First-principles data

intermediate for Sc-O bond breaking in Sc2O3 wet etching by aqueous F⁻ (cluster model Sc(OH)2(H2O)-OSc(OH)2(H2O)), 3 further explicit waters, etchant at 1 mol/L, a path on which the metal first binds the new group; at this point: with the bond whole and a new group other than water on the metal by ωB97M-V/SMD//B3LYP-D4 -> WBI of the Sc–O bond to the leaving group 0.38, IAO charge on the central Sc atom 1.34 e, intrinsic atomic orbital (IAO) charge of the departing oxygen -0.88 e, Sc-F Wiberg bond order (new bond) 0.59
intermediate in the aqueous cleavage of the Sc-O bond of ScF2(H2O)-OSc(OH)2(H2O) (a cluster model of Sc2O3) by HF with H3O⁺, 3 further explicit waters, etchant at 1 mol/L, its parts already together, a path on which the metal first binds the new group; at this point: with the bond whole and a new group other than water on the metal by ωB97M-V/SMD//B3LYP-D4 -> WBI of the Sc–O bond to the leaving group 0.47, IAO charge on the central Sc atom 1.43 e, intrinsic atomic orbital (IAO) charge of the departing oxygen -0.81 e